Compound, Space group, System, Theory, Remark, Result
gaseous InCl2(OSiH3), -, name: dichloro(siloxo)indium, B2GP-PLYP-D3(BJ)//ωB97X-D3(BJ), not checked against measurements; the ion is at best metastable, adiabatic ionization energy 9.98 eV
(0001) face of beta-Si3N4 bearing 6.0 NH2 and 6.0 NH species per square nanometre, -, "C atom (in C5H7O2, which has no bond to the surface; bonded to 3 H and C; one of 2 alike) of reacted acetylacetone (enol) (split into C5H7O2 (with no bond to the surface) and H (on N)), surface concentration Γ = 0.67 nm⁻²", HSE06 ΔSCF on r2SCAN+rVV10 geometries, not checked against measurements; other products may be lower, C 1s chemical shift ΔEb against C with 3 H and one C as neighbours (the heavy one at 1.49 Å) in acetylacetone vapour -2.29 eV
rutile TiO2 with 2 Ga for Ti and 1 O vacancy in 8 formula units, -, "lowest arrangement found, (110) film clamped to the lattice of IrO2, space group P1, the ideal rutile cell's axes a ≤ b", r2SCAN+rVV10, not checked against measurements; for one orientation of the dopants; undoped rutile TiO2 comes out much too soft; includes local shifts around the defects, mean polar off-centring of titanium along the a axis 0.105 Å; average polar shift of Ti in the b direction 0.047 Å; mean polar off-centring of titanium along the c axis 0.086 Å
Cl-terminated Si0.5Ge0.5(100)-(2×1) (one Cl per dimer atom), -, "reaction Cl* + SiH4 → H* + SiH3Cl, 1.22 nm² surface unit cell", r2SCAN+rVV10, one random arrangement of the alloy, length of the new H-Ge bond in the product 1.53 Å
pristine α-Al2O3(0001), -, "surface Al atom (bonded to H and 3 O; 0.5 Å above the adsorbate-free surface's top heavy atom) beside reacted SiH3(NiPr2) (split into C6H16NSi (on Al and O) and H (on Al)), surface concentration Γ = 0.73 nm⁻²", r2SCAN on r2SCAN+rVV10 geometries, other products may be lower, "Al Bader charge (ground state) 2.42 e; QTAIM charge of Al in the presence of the core hole, including the hole's charge 2.77 e"
normal Si–Si bond in the vicinity of the Si0.75Ge0.25(001)/SiO2 interface (Si0.75Ge0.25 at the in-plane lattice constant of Si), -, "1.6 Å into the Si0.75Ge0.25 from interface 1, total charge 0, reaction: Si-Si + H2 → Si-H + H-Si", r2SCAN+rVV10 + transition-state theory with a kT/h prefactor, one path at one site in one model; not checked against measurements, log10 of the ZPE-corrected reverse rate constant in s⁻¹ at 125 °C -5.3; log10 of the ZPE-corrected reverse rate constant in s⁻¹ at 400 °C 2.4
gaseous InCl2(dmae), -, name: dichloro(2-dimethylaminoethoxo)indium, ωB97X-D3(BJ), -, In–Cl distance (center to ligand) 2.321 Å; In–O separation 2.007 Å; In–N separation 2.266 Å; angle subtended at In by two Cl atoms 116 deg; Cl-In-N bond angle (min.) 105 deg; maximum bond angle θ(Cl-In-N) 106 deg
Y4RuCd, F-43m, r2SCAN-optimized geometry, DFT (r2SCAN), -, ρ₀λ product (constant mean free path approximation) 63.6 ×10⁻¹⁶ Ω m²
Ru (ruthenium metal), P63/mmc, "under uniaxial tension along [10-10], all other stress components relaxed", RPBE, not checked against measurements, engineering strain corresponding to the ideal tensile strength 16.2 %
isolated slab of 6 cation layers cleaved from bulk rutile TiO2 (P42/mnm) along the (100) plane, -, "double-sided adsorption, 8 H2O per side per (2×2) cell of 54 Å²", PBEsol on r2SCAN+rVV10 geometries, not checked against measurements; some molecules are loosely bound and turn easily; sensitive to the arrangement of H, absolute value of the vacuum-level discontinuity across the film 0.02 eV
4H-silicon carbide, -, "O substitutional on C, polytype 4H, site C_h, q = +2, N_def = 1E20 cm^-3, carrier scattering excluded", r2SCAN + T-matrix and Boltzmann transport, this method missed its lab check on dopants that give free carriers; the defect's scattering is probably a little low, 300 K lattice thermal conductivity k⊥c 255 W/(m·K); κL ∥ c at 300 K 213 W/(m·K)
gaseous SeH(OEt)⁺, -, "doublet, cation of: ethoxohydridoselenium", ωB97X-D3(BJ), the ion is at best metastable, Se–H distance (center to ligand) 1.476 Å; Se–O separation 1.707 Å; ∠H–Se–O 92 deg
triply charged cation [Fe(H2O)6]³⁺ in water, -, "high-spin octahedral, S = 5/2", B3LYP-D4/C-PCM with no outer waters, -, O–H bond length for the most positively charged H 0.974 Å; ZPE correction 389.2 kJ/mol; CN of Fe 6
aqueous cleavage of the Si-O bond of Si(OPO(OH)2)(OSiH3)2-OSiH3 (a cluster model of SiO2) by HF2⁻, -, "microsolvated by 3 extra waters, 1 mol/L etchant, associative route", PBE0-D3(BJ)/SMD//B3LYP-D4, this method missed its lab check, Gibbs free energy barrier at 25 °C (largest rise from the reactants or any preceding minimum) 35.3 kJ/mol; per-bond log10 TST rate (rate in s⁻¹) for 1 M etchant at T = 25 °C 6.6
"layered hexagonal phase of GaN with a boron cation fraction of 25%, constrained to stay flat", -, "fully relaxed, single Ga36B12N48 SQS", DFT-PBEsol, not checked against measurements, unit-cell edge length a 3.064 Å; c lattice parameter 5.236 Å
O vacancy near the interfaces of HfO2 over SiO2 on Si(110), -, "0.6 Å into the amorphous SiO2 from interface 2, the first interface of SiO2 with HfO2, at a site bonded to 2 Hf + 1 Si", hybrid DFT (HSE06), one site in one model, net spin polarization N↑ − N↓ in charge state +2 0.00 μB; shortest Si-Hf distance across the vacancy in charge state +2 3.51 Å
Ru monomer on Mo(110) with a quarter of the first-layer atoms replaced by Co, -, -, transition-state theory on PBEsol, not checked against measurements; the added element's arrangement is assumed, single-path hopping rate in the most favorable direction at 25 °C 0.0017 s⁻¹; single-path hopping rate in the most favorable direction at 100 °C 1.8 s⁻¹; single-path hopping rate in the most favorable direction at 250 °C 5400 s⁻¹; single-path hopping rate in the most favorable direction at 400 °C 450000 s⁻¹
reaction AlH3(N(CH3)3)* → AlH3* + N(CH3)3* on Al/Ni-terminated NiAl(110) precovered with 6.4 Cl per nm², -, 0.94 nm² surface supercell, rev-vdW-DF2, "this method missed its lab check on clean surfaces' barriers; the search may have missed a lower arrangement of the layer; only an estimate, as no saddle converged; the clean surface's value is doubtful", "transition-state destabilization relative to the clean surface, both energies referenced to the gas (positive = less stable) -0.03 eV"
cubic diamond (carbon), -, "substitutional Mg atom, q = -2, n_def = 1 × 10²⁰ cm⁻³, no scattering by free carriers", PBEsol (partly with r2SCAN force constants) + T-matrix and Boltzmann transport, "the same calculation in r2SCAN missed its lab check on dopants that give free carriers; from a small supercell, whose images affect the defect strongly", LTC at 300 K with the defect modelled solely by its mass difference ΔM 1230 W/(m·K); LTC at 300 K with the defect modelled solely by changes in interatomic force constants 728 W/(m·K)
the gas-phase dissociative ionization e⁻ + BMe(OMe)2 → BMe(OMe) + OCH3⁺ (rearranged) + 2 e⁻, -, -, PBE0-D3(BJ)//ωB97X-D3(BJ), not checked against measurements, thermochemical reaction threshold ΔE(0 K) 12.84 eV
SrTiO3 in its perovskite form, -, "(111) film clamped to the lattice of SrNbO3, space group Cc, pseudocubic axes a ≤ b ≤ c", DFT-PBEsol, "not checked against measurements; the cell is polar, so this may be a frozen ferroelectric's response; omits the quantum motion that keeps real SrTiO3 non-polar", P_ion (formal charges) 28.2 μC/cm²
clean (-111)-oriented monoclinic ZrO2 surface, -, "C atom (bonded to H, N and C; one of 2 alike) of intact adsorbed pyridine, surface concentration Γ = 0.75 nm⁻²", r2SCAN ΔSCF on r2SCAN+rVV10 geometries, "its lab check passed, but had no case like this", binding energy Eb of the carbon 1s level with respect to the vacuum level of the surface without adsorbates (calibrated to one measured line) 291.33 eV
α-cristobalite SiO2(101) surface with 4.9 single silanols/nm², -, "etch step (*O)3Si(NH2) + HF(g) → (*O)3SiF + NH3(g) (HF replacing NH2), 1.63 nm² supercell", transition-state theory on HSE06-D3(BJ)//r2SCAN+rVV10, r2SCAN+rVV10 missed its lab check on barriers, "base-10 logarithm of the reaction rate in s⁻¹ per unoccupied site, starting from the gaseous reactant at 1 Torr and 250 °C -1.2; base-10 logarithm of the reaction rate in s⁻¹ per unoccupied site, starting from the gaseous reactant at 1 Torr and 600 °C 0.2; log10 k (k in s⁻¹, reaction from the adsorbed state, 25 °C) -6.3; log10 k (k in s⁻¹, reaction from the adsorbed state, 250 °C) 1.9; log10 k (k in s⁻¹, reaction from the adsorbed state, 600 °C) 6.3"
a-InGaO (In:Ga = 3:1), -, nearest metal to an H on metal at an O vacancy holding one H (charge +1), HSE06 on r2SCAN geometries, "such values missed their lab check, which had only other elements; a learned potential made the glass; some sites include a lasting rearrangement of the glass", "mean absolute nuclear quadrupole coupling constant C_Q of indium-115 across 5 sites where that atom is indium 276 MHz; smallest absolute ¹¹⁵In quadrupole coupling constant C_Q among 5 sites where the atom is In 127 MHz; unsigned quadrupolar coupling C_Q of the ¹¹⁵In nucleus, greatest value among 5 sites where the species is In 536 MHz; SD (1σ) of abs(C_Q) for ¹¹⁵In over 5 In sites 154 MHz"
a-InGaO (In:Ga = 1:1), -, "Ga atom (bonded to 4 O; 2.85 Å from the defect) at an O vacancy (charge +2; the missing O was bonded to 1 In and 2 Ga; nearest metals Ga at 1.8 Å, In at 2.3 Å, Ga at 2.7 Å, Ga at 2.8 Å and In at 3.2 Å)", HSE06 on r2SCAN geometries, such values missed their lab check; a learned potential made the glass; includes a lasting rearrangement of the glass, ⁷¹Ga quadrupole coupling constant (C_Q) -16.6 MHz
ZnS (zinc(II) sulfide), P63mc, "inversion domain boundary of Holt's type on (10-10), with an in-plane translation away from the ideal structure", DFT (r2SCAN), -, dilatation normal to the fault plane 0.276 Å
gaseous SbF2⁺, -, "singlet, cation of: antimony difluoride", ωB97X-D3(BJ), -, Hirshfeld charge q(Sb) 1.27 e; Hirshfeld charge on each F atom -0.14 e
a-InGaZnO (In:Ga:Zn = 5:1:3), -, "O atom (bonded to 2 In and 2 Zn; 3.24 Å from the defect) at an O vacancy (charge 0; the missing O was bonded to 2 In and 1 Zn; nearest metals In at 1.4 Å, In at 2.1 Å, Zn at 2.2 Å, In at 3.2 Å and Zn at 3.3 Å)", DFT (r2SCAN), such values missed their lab check; a learned potential made the glass, C_Q (e²qQ/h) of ¹⁷O 5.33 MHz; EFG asymmetry parameter η 0.13
amorphous phase of Si2N2O, -, "one N2 molecule, bottleneck in one glass model, ring made of 6 Si, 5 N and 1 O atoms, centred 1.88 Å from the nearest unperturbed host atom, closest guest–host contact N–O at 2.18 Å", rev-vdW-DF2 on r2SCAN+rVV10 geometries, "not checked against measurements; a learned potential made the glass; for the intact gas, which may also react with the glass", energy barrier for permeation from the gas phase to the highest saddle point on the most favourable path through the glass 3.31 eV; migration energy Em (deepest site to the peak of the lowest-barrier path across the glass) 3.60 eV
the gas-phase dissociative electron attachment e⁻ + Ti(NMe2) → Ti + NMe2⁻, -, -, r2SCAN-D4//ωB97X-D3(BJ), not checked against measurements; a ground state's spin is unsure, thermochemical reaction threshold ΔE(0 K) 3.07 eV
the gas-phase reaction WCl5 → WCl4 + Cl, -, -, a collision-limit estimate on CCSD(T)//PBE0-D3(BJ) with Lindemann falloff, not checked against measurements; spin-orbit coupling is treated only roughly, "lg(k_upper / s⁻¹) at 300 °C, 100 Pa of N2 -6.9"
gaseous Zr(OtBu)2⁺, -, "doublet, cation of: bis(tert-butoxo)zirconium", ωB97X-D3(BJ), -, Zr–O distance (center to ligand) 1.841 Å; angle subtended at Zr by two O atoms 111 deg